- MgCdHgS₃ (space group Cm): PBEsol electron effective mass m* 0.14 m₀
- M-type LuTaO₄: optB88-vdW calculated Eg^dir 4.088 eV
- V₂Se₅ (space group P2₁/m): PBEsol+SOC magnetization M 0.18 μB per atom
- InGa5Sb5As (space group P3m1): PET-OMat-S+D3(BJ) (machine-learned potential) formation enthalpy -0.08 eV per atom